Experimentally, Fe3P (I-4) has a formation enthalpy of -40 kcal/mol, or -0.434 eV/atom (298 K). r²SCAN gives Fe3P (iron phosphide) [No. 82] a ΔHf of -0.3 eV atom⁻¹.
r²SCAN+rVV10 predicts that Y4Al2N (yttrium aluminum nitride) [No. 139] has a ΔHf of -0.8 eV atom⁻¹.
HSE06 predicts that Pb2MgO5 (lead magnesium oxide) [No. 63] has a ΔHf of -1.2 eV atom⁻¹.
r²SCAN+rVV10 gives Cu8Ge3 (copper germanide) [No. 11] a ΔHf of 0.0 eV atom⁻¹.
r²SCAN gives YCoPO [P4/nmm] a ΔHf of -2.1 eV atom⁻¹.
r²SCAN+rVV10 predicts that SeOF2 [No. 29] has a ΔHf of -1.5 eV atom⁻¹.
r²SCAN gives La2MnVO6 (lanthanum manganese vanadium oxide) [No. 14] a ΔHf of -3.1 eV atom⁻¹.
r²SCAN+rVV10 gives NaGaGeS4 [No. 14] a ΔHf of -0.8 eV atom⁻¹.
r²SCAN predicts that Cu73Si23 (copper silicide) [No. 187] (NSP calculation) has a ΔHf of -0.1 eV atom⁻¹.
r²SCAN gives ScIn28Ga3O48 (scandium indium gallium oxide) [No. 2] a ΔHf of -1.9 eV atom⁻¹.
r²SCAN gives CaAu4Zn2 intermetallic [No. 139] a ΔHf of -0.5 eV atom⁻¹.
r²SCAN+rVV10 predicts that Y3MgZn4 intermetallic [No. 123] has a ΔHf of -0.3 eV atom⁻¹.
r²SCAN gives Li3V5O8 (lithium vanadium oxide) [No. 166] a ΔHf of -2.5 eV atom⁻¹.
r²SCAN+rVV10 predicts that AgAlSeS [No. 9] has a ΔHf of -0.8 eV atom⁻¹.
r²SCAN gives NdHoZr2O7 [Imma] a ΔHf of -3.8 eV atom⁻¹.
r²SCAN gives BaDyCuTe3 [Cmcm] a ΔHf of -1.5 eV atom⁻¹.
r²SCAN gives Mg2Sn2AsP3 [C2] a ΔHf of -0.4 eV atom⁻¹.
r²SCANh predicts that ZnTi4N3 (zinc titanium nitride) [No. 194] has a ΔHf of -1.6 eV atom⁻¹.
r²SCAN+rVV10 predicts that KSc4S6 (potassium scandium sulfide) [No. 63] has a ΔHf of -2.1 eV atom⁻¹.
In the lab, LiCN (Pnma) shows a formation enthalpy of -121 kJ/mol, or -0.418 eV/atom. r²SCAN+rVV10 gives LiCN [No. 62] a ΔHf of -0.3 eV atom⁻¹.
r²SCAN+U predicts that LiScCr2O8 [C2/m] has a ΔHf of -2.3 eV atom⁻¹.
vdW-DF-cx predicts that Bi3SeCl7 [No. 156] has a ΔHf of -1.0 eV atom⁻¹.
r²SCAN predicts that CsC2N3 [No. 57] has a ΔHf of -0.1 eV atom⁻¹.
r²SCAN predicts that Hf4N3 (hafnium nitride) [No. 12] has a ΔHf of -1.7 eV atom⁻¹.